Simulation summary

Formula, Symmetry, System, Method, Remark, Result
hexagonal NbNi3, P6_3/mmc, -, HSE03, -, calculated band gap Eg 0.0 eV
tetragonal Mg3Y4Ir, P4/mmm, "neutral v_{Y} center (14-fold site), calculated in a cell of 32 atoms", HSE03, -, "near-Fermi-level density of states (DOS, window half-width ≈ 0.4 eV) 0.693 states/eV per atom"
monoclinic MoReS3Te, Pm, -, rVV10, -, V/N 20 Å3/atom
ZnMoO4, P2/c, "Fe substituting for Zn, 1 in 4", mBEEF, doubtful: it includes the strain energy of another functional's geometry, energy of substitution 0.4 eV
trigonal Ti3Pt2NiSi3(11-20), P3m1, 4.1 Å thin film, PET-OMat-S (machine-learned potential), -, specific surface energy 1.9 J m-2
orthorhombic Pd2Mn2PtNi2, Amm2, -, DFT (PBEsol), not the ground state, V/N 13 Å3/atom
La2NiGa6, Fm-3m, -, PET-OMat-S (machine-learned potential), -, V/N 20 Å3/atom
Sc3CoAl3Sn2, P-62m, "(10-10) surface, 12.0 Å film", DFT (LDA), -, work function Φ 4.0 eV